Computed values

crystal & case & theory & remark & energy of the reaction-path end point relative to the neutral dangling bond and H$_2$S at infinite separation [eV] \\
\hline
Si dangling-bond trap with three C back-bonds near the nitridated SiO$_2$/4H-SiC interface on the polar faces & 0.7 Å into the 4H-SiC from interface 1, the Si face, (0001), of 4H-SiC against nitrided SiO2, total charge 0, reaction: Si• + H2S → Si-SH + H & HSE06 & one path at one site in one model; the bonds that change differ from those named; the end is hardly a minimum; not checked against measurements & 1.15 \\